Calculated properties

- Na<sub>2</sub>Pb<sub>3</sub>ThS<sub>6</sub> (#12): r²SCAN+rVV10 mean atoms-in-molecules (AIM) basin volume for Na 9.5 Å^3, mean atoms-in-molecules (AIM) basin volume for Pb 24.4 Å^3, mean atoms-in-molecules (AIM) basin volume for Th 21.0 Å^3, mean atoms-in-molecules (AIM) basin volume for S 31.4 Å^3
- Rb<sub>2</sub>CuMnCl<sub>5</sub> (#36): r²SCAN+U+rVV10 mean atoms-in-molecules (AIM) basin volume for Rb 26.4 Å^3, mean atoms-in-molecules (AIM) basin volume for Cu 16.2 Å^3, mean atoms-in-molecules (AIM) basin volume for Mn 11.7 Å^3, mean atoms-in-molecules (AIM) basin volume for Cl 30.8 Å^3
- Zr<sub>3</sub>TiAl<sub>8</sub> (#160): r2SCAN mean atoms-in-molecules (AIM) basin volume for Zr 17.4 Å^3, mean atoms-in-molecules (AIM) basin volume for Ti 14.2 Å^3, mean atoms-in-molecules (AIM) basin volume for Al 17.5 Å^3
- Ca<sub>3</sub>Au<sub>4</sub>Zn<sub>2</sub>Sn<sub>2</sub> (#164): r2SCAN mean atoms-in-molecules (AIM) basin volume for Ca 14.0 Å^3, mean atoms-in-molecules (AIM) basin volume for Au 31.2 Å^3, mean atoms-in-molecules (AIM) basin volume for Zn 19.6 Å^3, mean atoms-in-molecules (AIM) basin volume for Sn 24.9 Å^3
- Ca<sub>2</sub>In<sub>8</sub>Ga (#123): r2SCAN mean atoms-in-molecules (AIM) basin volume for Ca 14.8 Å^3, mean atoms-in-molecules (AIM) basin volume for In 29.3 Å^3, mean atoms-in-molecules (AIM) basin volume for Ga 20.6 Å^3
- Hf<sub>2</sub>BBi (#166): r2SCAN mean atoms-in-molecules (AIM) basin volume for Hf 14.7 Å^3, mean atoms-in-molecules (AIM) basin volume for B 17.2 Å^3, mean atoms-in-molecules (AIM) basin volume for Bi 31.1 Å^3
- Sc2SbO (Pmmn): r2SCAN mean atoms-in-molecules (AIM) basin volume for Sc 11.0 Å^3, mean atoms-in-molecules (AIM) basin volume for Sb 38.0 Å^3, mean atoms-in-molecules (AIM) basin volume for O 12.1 Å^3
- CuMnGeS4 (Imma): r2SCAN mean atoms-in-molecules (AIM) basin volume for Cu 13.7 Å^3, mean atoms-in-molecules (AIM) basin volume for Mn 9.8 Å^3, mean atoms-in-molecules (AIM) basin volume for Ge 11.4 Å^3, mean atoms-in-molecules (AIM) basin volume for S 22.3 Å^3
- Y<sub>3</sub>Pt<sub>2</sub>Ge<sub>4</sub> (#12): r2SCAN mean atoms-in-molecules (AIM) basin volume for Y 15.6 Å^3, mean atoms-in-molecules (AIM) basin volume for Pt 26.9 Å^3, mean atoms-in-molecules (AIM) basin volume for Ge 21.5 Å^3
- D022 NbNi<sub>3</sub>: r2SCAN mean atoms-in-molecules (AIM) basin volume for Nb 12.3 Å^3, mean atoms-in-molecules (AIM) basin volume for Ni 12.0 Å^3
- Sr<sub>2</sub>ErMoO<sub>6</sub> (#14): r²SCAN+U mean atoms-in-molecules (AIM) basin volume for Sr 16.4 Å^3, mean atoms-in-molecules (AIM) basin volume for Er 12.2 Å^3, mean atoms-in-molecules (AIM) basin volume for Mo 9.2 Å^3, mean atoms-in-molecules (AIM) basin volume for O 13.9 Å^3
- Sc(NH3)2Cl3 (P-1): r²SCAN+rVV10 mean atoms-in-molecules (AIM) basin volume for Sc 9.4 Å^3, mean atoms-in-molecules (AIM) basin volume for N 16.1 Å^3, mean atoms-in-molecules (AIM) basin volume for H 3.7 Å^3, mean atoms-in-molecules (AIM) basin volume for Cl 31.5 Å^3
- BH<sub>3</sub>Se (#26): r²SCAN+rVV10 mean atoms-in-molecules (AIM) basin volume for B 4.3 Å^3, mean atoms-in-molecules (AIM) basin volume for H 9.3 Å^3, mean atoms-in-molecules (AIM) basin volume for Se 27.6 Å^3
- Zr3Cu5Al6 (Pmmn): r2SCAN mean atoms-in-molecules (AIM) basin volume for Zr 15.4 Å^3, mean atoms-in-molecules (AIM) basin volume for Cu 21.1 Å^3, mean atoms-in-molecules (AIM) basin volume for Al 10.9 Å^3
- K<sub>2</sub>BaCr<sub>2</sub>O<sub>8</sub> (#166): r2SCAN mean atoms-in-molecules (AIM) basin volume for K 18.2 Å^3, mean atoms-in-molecules (AIM) basin volume for Ba 23.7 Å^3, mean atoms-in-molecules (AIM) basin volume for Cr 7.0 Å^3, mean atoms-in-molecules (AIM) basin volume for O 16.0 Å^3
- Cs3Ag3Bi2 (R-3m): r²SCAN+rVV10 mean atoms-in-molecules (AIM) basin volume for Cs 39.3 Å^3, mean atoms-in-molecules (AIM) basin volume for Ag 29.5 Å^3, mean atoms-in-molecules (AIM) basin volume for Bi 46.1 Å^3
- KHg<sub>5</sub>Cl<sub>11</sub> (#12): r²SCAN+rVV10 mean atoms-in-molecules (AIM) basin volume for K 22.8 Å^3, mean atoms-in-molecules (AIM) basin volume for Hg 21.8 Å^3, mean atoms-in-molecules (AIM) basin volume for Cl 29.0 Å^3
- Sb<sub>2</sub>SeS<sub>2</sub> (#12): r²SCAN+rVV10 mean atoms-in-molecules (AIM) basin volume for Sb 22.9 Å^3, mean atoms-in-molecules (AIM) basin volume for Se 27.2 Å^3, mean atoms-in-molecules (AIM) basin volume for S 29.7 Å^3
- C<sub>16</sub>H<sub>18</sub>O<sub>6</sub> (#2): r²SCAN+rVV10 mean atoms-in-molecules (AIM) basin volume for C 9.1 Å^3, mean atoms-in-molecules (AIM) basin volume for H 5.8 Å^3, mean atoms-in-molecules (AIM) basin volume for O 15.6 Å^3
- MnPt3 (P63/mmc): r2SCAN mean atoms-in-molecules (AIM) basin volume for Mn 9.6 Å^3, mean atoms-in-molecules (AIM) basin volume for Pt 16.9 Å^3
- Ca<sub>7</sub>Cd<sub>3</sub>N<sub>2</sub> (#65): r2SCAN mean atoms-in-molecules (AIM) basin volume for Ca 15.7 Å^3, mean atoms-in-molecules (AIM) basin volume for Cd 48.0 Å^3, mean atoms-in-molecules (AIM) basin volume for N 21.0 Å^3
- Cs<sub>2</sub>K<sub>3</sub>NpO<sub>6</sub> (#12): r2SCAN mean atoms-in-molecules (AIM) basin volume for Cs 34.5 Å^3, mean atoms-in-molecules (AIM) basin volume for K 21.5 Å^3, mean atoms-in-molecules (AIM) basin volume for Np 13.4 Å^3, mean atoms-in-molecules (AIM) basin volume for O 17.6 Å^3
- Ca<sub>2</sub>AgAu (#38): r2SCAN mean atoms-in-molecules (AIM) basin volume for Ca 15.4 Å^3, mean atoms-in-molecules (AIM) basin volume for Ag 34.8 Å^3, mean atoms-in-molecules (AIM) basin volume for Au 38.0 Å^3
- Sn<sub>4</sub>Sb<sub>3</sub> (#166): r²SCAN+rVV10 mean atoms-in-molecules (AIM) basin volume for Sn 26.7 Å^3, mean atoms-in-molecules (AIM) basin volume for Sb 32.2 Å^3
- V<sub>7</sub>S<sub>8</sub> (#5): r2SCAN mean atoms-in-molecules (AIM) basin volume for V 10.1 Å^3, mean atoms-in-molecules (AIM) basin volume for S 21.4 Å^3
- CsUBS4 (P21/m): r2SCAN mean atoms-in-molecules (AIM) basin volume for Cs 37.7 Å^3, mean atoms-in-molecules (AIM) basin volume for U 19.3 Å^3, mean atoms-in-molecules (AIM) basin volume for B 3.8 Å^3, mean atoms-in-molecules (AIM) basin volume for S 27.9 Å^3
- Mn (#213): r2SCAN mean atoms-in-molecules (AIM) basin volume for Mn 14.3 Å^3
- Tl<sub>3</sub>Mn<sub>2</sub>PdCl<sub>9</sub> (#164): r²SCAN+U+rVV10 mean atoms-in-molecules (AIM) basin volume for Tl 30.5 Å^3, mean atoms-in-molecules (AIM) basin volume for Mn 10.5 Å^3, mean atoms-in-molecules (AIM) basin volume for Pd 15.1 Å^3, mean atoms-in-molecules (AIM) basin volume for Cl 26.6 Å^3
- MnRuPtZn (#216): r2SCAN mean atoms-in-molecules (AIM) basin volume for Mn 9.8 Å^3, mean atoms-in-molecules (AIM) basin volume for Ru 16.2 Å^3, mean atoms-in-molecules (AIM) basin volume for Pt 18.9 Å^3, mean atoms-in-molecules (AIM) basin volume for Zn 10.3 Å^3
- V2MnNiIr2Al2 (P-4m2): r2SCAN mean atoms-in-molecules (AIM) basin volume for V 9.5 Å^3, mean atoms-in-molecules (AIM) basin volume for Mn 12.5 Å^3, mean atoms-in-molecules (AIM) basin volume for Ni 13.8 Å^3, mean atoms-in-molecules (AIM) basin volume for Ir 24.9 Å^3, mean atoms-in-molecules (AIM) basin volume for Al 5.5 Å^3
- La2IrAu3Ga4 (P-4m2): r2SCAN mean atoms-in-molecules (AIM) basin volume for La 21.9 Å^3, mean atoms-in-molecules (AIM) basin volume for Ir 23.9 Å^3, mean atoms-in-molecules (AIM) basin volume for Au 24.9 Å^3, mean atoms-in-molecules (AIM) basin volume for Ga 15.1 Å^3
- Nb<sub>2</sub>MnRh<sub>3</sub> (#65): r2SCAN mean atoms-in-molecules (AIM) basin volume for Nb 13.2 Å^3, mean atoms-in-molecules (AIM) basin volume for Mn 11.3 Å^3, mean atoms-in-molecules (AIM) basin volume for Rh 17.5 Å^3